CoGeTe3 in R-3; r²SCAN+rVV10; theoretical layer band gap 0.57 eV; theoretical layer least direct gap 1.08 eV; theoretical layer band gap with spin-orbit coupling 0.35 eV
SnVTe4 in C2/m; r²SCAN+rVV10; theoretical layer band gap 0.00 eV
CoPaTe2 in R3m; HSE06 hybrid DFT; theoretical layer band gap 1.01 eV
La3As2 in R-3m; r²SCAN+rVV10; theoretical layer band gap 0.00 eV
Pb2CdI6 in P-31m; HSE06 hybrid DFT; theoretical layer band gap 3.33 eV
AlSe2 in C2/m; r²SCAN+rVV10; theoretical layer band gap 1.38 eV; theoretical layer least direct gap 1.42 eV
Zr3TiTe20 in Amm2; r²SCAN+rVV10; theoretical layer band gap 0.00 eV
Bi2HgO4 in C2/m; r²SCAN+rVV10; theoretical layer band gap 2.87 eV; theoretical layer least direct gap 2.94 eV; theoretical layer band gap with spin-orbit coupling 2.67 eV
C12H12CdCl2N2O2 in P-1; HSE06 hybrid DFT; theoretical layer band gap 3.86 eV
LiIn(IO3)4 in P-1; HSE06 hybrid DFT; theoretical layer band gap 4.66 eV
Sb in Cmce; r²SCAN+rVV10; theoretical layer band gap 0.37 eV; theoretical layer least direct gap 0.53 eV; theoretical layer band gap with spin-orbit coupling 0.32 eV
MoO(OH) in P21/m; HSE06 hybrid DFT; theoretical layer band gap 2.97 eV
PaO2Cl in Cmcm; HSE06 hybrid DFT; theoretical layer band gap 4.48 eV
BiTeSe in C2/m; HSE06 hybrid DFT; theoretical layer band gap 1.45 eV
Li(NH3)I in Cmc2_1; HSE06 hybrid DFT; theoretical layer band gap 4.80 eV
ZrGeF6 in P2/c; HSE06 hybrid DFT; theoretical layer band gap 6.18 eV
ZrTiSe4 in P2/m; HSE06 hybrid DFT; theoretical layer band gap 0.56 eV
VOBrCl in C2; HSE06 hybrid DFT; theoretical layer band gap 2.85 eV
Li2OsBr6 in P-31m; HSE06 hybrid DFT; theoretical layer band gap 1.47 eV
Ho2Te5 in Cmcm; r²SCAN+rVV10 (remark: 4f levels left out); theoretical layer band gap 0.00 eV
FePS3 in C2/m; HSE06 hybrid DFT; theoretical layer band gap 2.75 eV
ZnMn2O8 in P-3; HSE06 hybrid DFT; theoretical layer band gap 2.93 eV
InSbS4 in P2/m; r²SCAN+rVV10; theoretical layer band gap 0.76 eV; theoretical layer least direct gap 1.10 eV; theoretical layer band gap with spin-orbit coupling 0.77 eV
Ba2Ir in C2/m; r²SCAN+rVV10; theoretical layer band gap 0.00 eV
LiZnI3 in P-1; HSE06 hybrid DFT; theoretical layer band gap 4.49 eV
Sr2CdI6 in P-31m; r²SCAN+rVV10; theoretical layer band gap 3.49 eV; theoretical layer least direct gap 3.54 eV; theoretical layer band gap with spin-orbit coupling 3.18 eV
CrTaS4 in P2/m; HSE06 hybrid DFT; theoretical layer band gap 0.46 eV
Cu2C4N2H3SCl in P-1; HSE06 hybrid DFT; theoretical layer band gap 2.31 eV
CsBi2CuBr8 in P-1; HSE06 hybrid DFT; theoretical layer band gap 2.99 eV
AsS2 in C2; HSE06 hybrid DFT; theoretical layer band gap 3.12 eV
Pd3PtSe8 in R-3m; r²SCAN+rVV10; theoretical layer band gap 0.85 eV; theoretical layer least direct gap 1.21 eV; theoretical layer band gap with spin-orbit coupling 0.67 eV
NaVO2(IO3)2·H2O in P21; HSE06 hybrid DFT; theoretical layer band gap 4.64 eV